Computed values

Sc₃FeC₄(100) surface (Immm), thickness t = 5.0 Å / r2SCAN / surface energy 2.27 J/m2
Ti₂ZnN MAX phase(10-10) surface, thickness t = 12.9 Å / GAM (remark: doubtful: it includes the strain energy of another functional's geometry) / surface energy 2.20 J/m2
CaPdBN(100) surface (P4/nmm), thickness t = 16.8 Å / LDA (remark: doubtful: it includes the strain energy of another functional's geometry) / surface energy 1.51 J/m2
CoAgAl₂(100) surface (I-4m2), thickness t = 9.1 Å / HSE06 (remark: doubtful: it includes the strain energy of another functional's geometry) / surface energy 1.63 J/m2
Zr₂Ni₃Sn₂(11-20) surface (R3m), thickness t = 8.7 Å / HISS (remark: doubtful: it includes the strain energy of another functional's geometry) / surface energy 1.94 J/m2
CoNi₃(10-10) surface (R-3m), thickness t = 6.4 Å / MEAM (force field) / surface energy 1.95 J/m2
Ti₂NiAl(100) surface (I4/mmm), thickness t = 6.2 Å / PBEsol / surface energy 2.02 J/m2
Mg₄GaSn₅(101) surface (P4/mmm), thickness t = 9.9 Å / WC (remark: doubtful: it includes the strain energy of another functional's geometry) / surface energy 0.67 J/m2
Nb₂Se(100) surface (C2/m), thickness t = 20.8 Å / HSE06 (remark: doubtful: it includes the strain energy of another functional's geometry) / surface energy 0.98 J/m2
TaPt(001) surface (Pmma), thickness t = 14.9 Å / EAM (force field) / surface energy 2.29 J/m2
TiAg₄(100) surface (I4/m), thickness t = 9.6 Å / r²SCAN+SOC (remark: doubtful: it includes the strain energy of another functional's geometry) / surface energy 1.64 J/m2
RuAsTe(001) surface (P2₁/c), thickness t = 8.8 Å / LDA (remark: doubtful: it includes the strain energy of another functional's geometry) / surface energy 1.28 J/m2